Calculated properties

[optB88-vdW//rev-vdW-DF2] reaction Ru(EtCp)(dmpd)* → Ru(EtCp)* + dmpd* on Ru(0001) precovered with 7.5 CO per nm², 1.59 nm² cell, dmpd: 2,4-dimethylpentadienyl (remark: the same calculation in rev-vdW-DF2 missed its lab check on clean surfaces' barriers; the barrier may be too high, as the path starts above the reactants' lowest state; DFT didn't follow the whole path; the clean surface's value is doubtful): ΔETS relative to the clean surface (gas-phase reference for both) = 0.81 eV
[DFT-r2SCAN] zinc-blende GaP, O(P)–O(P) pair, charge +2, C2v symmetry, local vibrational mode: the 5th highest of 6 found about its light atoms, shared by the defect's O and O, in a phonon gap (remark: its lab check passed, but had no case like this): wave number within the harmonic approximation = 296 cm⁻¹, harmonic frequency with ¹⁸O replacing ¹⁶O at both O sites of the defect = 284 cm⁻¹
[r²SCAN ΔSCF] amorphous In-Ga-Zn oxide (In:Ga:Zn = 1:1:4), In atom (with a share of the trapped electrons; neighbours O at 2.10, 2.17, 2.25 and 2.38 Å; nearest metal In at 2.81 Å; 2.42 Å from the defect) at an O vacancy holding one H (charge -1; as H on metal; the missing O was bonded to 1 In, 1 Ga and 2 Zn; nearest metals Ga at 1.9 Å, Zn at 2.1 Å, In at 2.4 Å, Zn at 2.6 Å and In at 3.3 Å) (remark: not checked against measurements; a learned potential made the glass; it may ionize in a larger cell; metals trap two of the electrons, and in HSE06 such forms are almost never as stable as charge +1; without the cell's charged background, about 0.2 eV higher per unit of positive charge): In 3d core-level binding energy shift relative to the In average in the defect-free film = -0.79 eV
[DD-PBE0 on HSE06 geometries] diamond (C), Be(C)–As(C) pair, charge 0, spin 1/2, about C3v symmetry, nucleus: As with 3 C at 1.80 Å and 1 Be at 1.89 Å, part of the defect and with the most spin: quadrupole coupling constant e²qQ/h of ⁷⁵As = -74.7 MHz, N↑ − N↓ in the atom's Voronoi cell = 0.222 electrons
[DFT-r2SCAN] SiO₂/Si₀.₇₅Ge₀.₂₅(110) strained to Si, Si dangling bond (backed by three Si, a centre of the Pb family) near the interface, 0.7 Å into the Si0.75Ge0.25 from interface 2, total charge -1, reaction: Si-H + H in a bond of the channel → bare Si + H2 (remark: one path at one site in one model; the bonds that change differ from those named; a lower spin state wasn't relaxed; only H's modes are counted; the same calculation in HSE06 missed its lab check): ZPE correction to the forward barrier (H) = -0.049 eV, zero-point energy correction to the forward activation energy, with deuterium = -0.034 eV, zero-point energy correction to the reverse barrier for hydrogen = -0.031 eV, ΔZPE of the reverse barrier with deuterium = -0.022 eV, ZPE(final state) − ZPE(initial state), H isotope = -0.018 eV, ZPE correction to ΔE_rxn with D in place of H = -0.012 eV
[r²SCAN+rVV10] (011̄2) surface of α-AlF₃ at its pentacoordinate site, ligand transfer F* + BBr3 → Br* + BFBr2, which hands Br to a top Al atom (originally bonded to 5 F), 1.92 nm² cell (remark: not checked against measurements): ΔE of the deepest bound state found vs. the separated reactants = -1.61 eV
[RPBE//r²SCAN+rVV10] α-cristobalite SiO₂(101) at a surface fluorine density of 4.9 nm⁻², ligand transfer F* + PCl3 → Cl* + PFCl2, which hands Cl to a top Si atom (originally bonded to 3 O and 1 F), 1.63 nm² cell (remark: r2SCAN+rVV10 missed its lab check on barriers): activation energy Ea, referenced to the adsorbed state = 2.23 eV, ΔETS (relative to the separated reactants) = 2.47 eV, activation energy of the reverse reaction, measured from the adsorbed products = 2.02 eV, overall activation energy with desorption included, taken as the largest climb from any state to a later one = 2.47 eV
[DD-PBE0 on HSE06 geometries] bixbyite In2O3 [Ia-3], C on O's site next to Ti on In's site, charge +2, spin 1/2, on the In site with 6 O at a mean 2.19 Å, about C1 symmetry, nucleus: C with 1 O at 1.37 Å, 1 Ti at 1.99 Å and 2 In at 2.40 to 2.46 Å, part of the defect and with the most spin: ¹³C isotropic hyperfine parameter a_iso = 40.2 MHz, b(¹³C) (where A∥ = a + 2b) = 48.1 MHz, N↑ − N↓ in the atom's Voronoi cell = 0.568 electrons
[r²SCAN+rVV10] AlN(101̄0) with 1 ML OH atop surface Al and 1 ML H atop surface N (one per site), band of the antisymmetric Al-N stretch of NH bonded to three Al (9 modes per cell), 0.9 nm² cell (remark: not checked against measurements): integrated IR absorption intensity per cell, polarised along the surface normal = 1.9 km/mol
[r²SCAN+rVV10] otherwise passivated Si(110):H surface, reaction Ge2H5* + H* → GeH2* + GeH4(g) (elimination from an adsorbed fragment; the group's GeH3 leaves with the other site's H, and its Ge atom bonds to that site) at two bonded surface atoms (Ge-Ge2H5 and Ge-H), 1.25 nm² cell: outward dipole of the supercell after the reaction and removal of any gaseous by-product, minus that of the pre-reaction surface = 0.07 e Å
[DFT-PBEsol] magnesium at the coincidence-lattice interface between Mo(110) and the Si-terminated (111) face of cubic 3C-SiC, one solute atom per 0.84 nm², matched at 6:5 surface cells, rotated by 19.5°, SiC strained by 2.3% and 0.2% (remark: not checked against measurements; an idealized interface, with no sites tried inside the SiC): E_seg at the most favorable segregation site, relative to a substitutional site in bulk Mo (negative if bound) = -0.58 eV
[HSE06 ΔSCF] SiO₂ on (11̄00) 4H-SiC, C atom (bonded to 1 H at 1.09 Å and 3 Si at 1.88 Å; bonded to the added H; 4.0 Å into the 4H-SiC from the interface) at interstitial H (charge +1; 2.9 Å into the 4H-SiC from the interface) in a stack (remark: atoms' shifts narrowly missed their lab check; one small model of the interface): change in the same atom's C 1s binding energy on introducing the defect = 0.89 eV
[r²SCAN+rVV10] a 3-atom Al cluster on monolayer 1T-SnS2, lowest form found, unreacted with the surface (remark: this method missed its lab check; rests on an intact structure that is metastable against reacting with the surface): energy per atom relative to the bulk metal = 0.97 eV, E_bind per atom, free-atom reference (positive = stable) = 2.77 eV
[DFT-r2SCAN] TiSi₂ [Cmcm], unsupported (001) film with a thickness of 0.71 nm, made, 4 atomic layers, 300 K, current along [100] (remark: not checked against measurements): Sharvin conductance per unit width = 4.65 G₀/nm, ballistic Landauer conductance per cross-sectional area G/A = 0.505 ×10¹⁵ S/m², ratio of ballistic conductance per cross-sectional area to that of the bulk = 1.39, bulk-normalized conductivity (CRTA, same τ as bulk) = 1.18
[r²SCAN+rVV10] layered hexagonal AlN (flatness imposed) with an P content of 8.33% on the anion sublattice, stress-free, Al48P4N44 cell: average Bader charge per Al atom = 2.51 e, average Bader charge per N atom = -2.51 e, average Bader charge per P atom = -2.47 e
[r²SCAN+rVV10] one Zn atom on free-standing monolayer 1H-MoTe2 with O in place of one Te of the upper face, where it lands from above, in a periodic sheet of 63 atoms: highest occupied molecular orbital (HOMO) energy with respect to the vacuum on the atom's side of the sheet = -5.21 eV, LUMO energy relative to the vacuum level on the atom's side = -4.08 eV
[DFT-PBEsol] Ni3Si [Pm-3m], L12 structure, in tension along [100], other stresses relaxed (remark: past the first instability in r2SCAN): true axial stress σt under 35% tensile strain = 42.6 GPa, true axial stress σt under 37.5% tensile strain = 41.8 GPa
[RPBE//rev-vdW-DF2] the reaction Cu(hfac)(cod)(g) + 1/2 chd(g) → Cu(s) + Hhfac(g) + cod(g) + 1/2 C6H6(g), Hhfac: hexafluoroacetylacetone (enol), chd: 1,3-cyclohexadiene, cod: 1,5-cyclooctadiene, hfac: hexafluoroacetylacetonate (remark: this method missed its lab check, putting depositions too far uphill): reaction energy without zero-point or thermal corrections = -0.40 eV, Gibbs free energy of reaction at 200 °C and 1 bar partial pressure of each gas = -1.24 eV, Gibbs free energy of reaction at 300 °C and 1 bar partial pressure of each gas = -1.41 eV, Gibbs free energy of reaction at 400 °C and 1 bar partial pressure of each gas = -1.57 eV
[r²SCAN-D4/SMD//B3LYP-D4] Si-N cleavage reaction in silicon nitride wet etching by aqueous OH⁻ (model cluster SiF₃-NHSiH₃), no further explicit waters, etchant at 1 mol/L, associative path (remark: this method missed its lab check; with so few waters the barrier may be far off; ωB97M-V's Si-N barriers are far below those from measured etch rates): Δ‡G at 25 °C (greatest increase from the reactants or any preceding local minimum) = 104.5 kJ/mol, log10 of the reaction rate per bond in 1/s from the Eyring equation at 25 °C with 1 M etchant = -5.5
[rev-vdW-DF2//r²SCAN+rVV10] Ge(100)-(2×1) passivated with one Br per dimer atom (two per dimer), etch step (*Ge)GeBr3 + F(g) → *Ge• + GeBr3F(g) (F• breaking the last Ge-Ge back bond; once the site has reacted with 2 Br2), 1.28 nm² cell (remark: r2SCAN+rVV10 missed its lab check on barriers; includes the strain of a crowded layer; semilocal DFT tends to lower or remove radicals' barriers): activation energy Ea, referenced to the adsorbed state = 0.00 eV, ΔETS (relative to the separated reactants) = -1.29 eV
[DD-PBE0 on HSE06 geometries] hexagonal La₂O₃ [P3̄m1], Oᵢ–Hf(La) pair, charge +2, spin 1/2, about C1 symmetry, nucleus: Hf with 6 O at 2.05 to 2.27 Å, part of the defect, 3.2 Å from the atom with the most spin: N↑ − N↓ in the atom's Voronoi cell = -0.010 electrons
[TASK on r²SCAN geometries] GaSb (F-43m) with C replacing 1.56% of the Ga atoms (2.7×10²⁰ cm⁻³), periodic array of neutral dopants, at the undoped r2SCAN+rVV10 lattice, no spin-orbit coupling (remark: not checked against measurements; one dopant per cell can't show mixed charge states): free-carrier-to-dopant ratio n_free/N_dop (carriers in host bands) = 0.00
[DFT-HSE06] 4H-SiC [P63mc], Mg on Si's site next to Sc on Si's site, 4H polytype, charge 0, spin 3/2, on the hexagonal site of Si and the quasi-cubic site of Si, about Cs symmetry, nucleus: Mg with 4 C at 2.08 to 2.12 Å, part of the defect, 2.08 Å from the atom with the most spin (remark: the ground state is unsure): ²⁵Mg NQCC = -4.96 MHz, EFG asymmetry parameter η = 0.12, N↑ − N↓ in the atom's Voronoi cell = 0.133 electrons, integrated s spin density inside the atomic PAW sphere = -0.011 electrons, integrated p spin density inside the atomic PAW sphere = 0.051 electrons, integrated d spin density inside the atomic PAW sphere = 0.019 electrons
[HSE06 ΔSCF on r²SCAN+rVV10 geometries] fluorinated wurtzite ZnO(10-10), with 11.9 F per nm², surface Zn atom (bonded to 3 O and 2 F; 1.4 Å below the adsorbate-free surface's top heavy atom) beside intact adsorbed iPrOH, coverage 0.75 per nm² (remark: its lab check passed, but had no case like this; the surface is metastable, as it has a lower form; its calibration, in a metal, may not carry over; a bond of the surface opens): Zn 2p3/2 BE (vs. E_vac of the adsorbate-free surface, one-point calibration to experiment) = 1028.29 eV
[rev-vdW-DF2] reaction Rh(CH2CHCH)* → Rh* + CH2CHCH* on Al/Rh-terminated RhAl(110) precovered with 11.9 Al per nm², 1.01 nm² cell (remark: this method missed its lab check on clean surfaces' barriers; the saddle has no imaginary mode on a rigid slab; the surface itself rearranges; it binds differently on the clean surface): ΔETS relative to the clean surface (gas-phase reference for both) = -2.94 eV
[r²SCAN+rVV10 with HSE06 band edges] rhombohedral Bi2Te3 [R-3m], Rh on Bi's site, in the growth that favours it most, with chemical potentials relative to the elements of -0.8 eV for Rh and -0.2 eV for Bi (remark: not checked against measurements): formation energy at the VBM for charge state 0 = 1.06 eV, formation energy with the Fermi level at midgap = 1.06 eV
[rev-vdW-DF2] the reaction SiH2Cl2* → SiHCl2* + H* on Si-terminated CoSi2(111) precovered with 9.0 Cl per nm², 1.12 nm² cell (remark: the surface itself rearranges; the layer rearranges into a higher form than its reference, and a lower one may exist; may include a further rebuilding of the surface; a lower path may have been missed): dTS(Si-H), breaking bond = 1.78 angstrom, TS imaginary mode frequency with a frozen slab (absolute value) = 795 cm⁻¹, Bader charge on the adsorbate in the transition state (net) = -0.16 e, zero-point energy correction to the forward activation energy = -0.09 eV
[r²SCAN on r²SCAN+rVV10 geometries] Si₃N₄(0001) (β phase, OH: 6.0 nm⁻², NH: 6.0 nm⁻²), C atom (in C2H5Zn; bonded to 3 H and C) of the adsorbed product of the step O-H* + ZnEt2 → O-ZnEt* + C2H6, coverage 0.67 per nm² (remark: the surface is metastable, as it has a lower form; the product may have lower forms): ground-state Bader charge of C = 0.07 e, Q_Bader of C (final state, incl. core-hole charge) = -1.09 e, screening electrons gained by the adsorbate with the core hole (Bader count, which overstates charge transfer) = 0.10
[DFT-r2SCAN] Re [P6₃/mmc], Zr(Re) defect: Zr Bader charge = 1.49 e, local magnetic moment on Zr = 0 μ_B, V_rel = 6.6 Å^3, shortest Zr-Re interatomic distance = 2.82 angstrom
[optB88-vdW//rev-vdW-DF2] reaction Mo(C6H6)2* → Mo(cyclo[CCHCHCHCHCH])(C6H6)* + H* on Si-terminated tetragonal MoSi2(112) precovered with 4.8 I per nm², 1.65 nm² cell (remark: the same calculation in rev-vdW-DF2 missed its lab check on clean surfaces' barriers; the surface itself rearranges; the layer rearranges into a higher form than its reference, and a lower one may exist; any barrier to entering the layer is left out; only an estimate, as no saddle converged): transition-state level on the energy profile, with the gas-phase reactant as zero = -0.01 eV
[r²SCAN+rVV10] β-ZrF₄(100) with one additional formula unit of ZrF₄, added Zr atom (originally bonded to 6 F) carrying 1 CH3COO (the surface has 1 F fewer), 1.54 nm² cell: Zr Bader charge = 2.86 e, combined Bader charge of the ligands = -0.61 e, Δz of the Zr atom (positive outward) = -0.05 angstrom, shortest bond distance from the Zr atom to the surface = 2.00 angstrom, remaining surface coordination of the Zr atom, ligands excluded = 4
[ωB97M-V/SMD//B3LYP-D4 with 12 explicit outer waters] [Sn(C₂H₄NO₂)₂](aq), pyramidal, with the ion at the apex, singlet, ligand bound by 2 amine N and 2 carboxyl O; ligand, in any protonation state: glycinate: total IAO charge on the outer water molecules = -0.09 e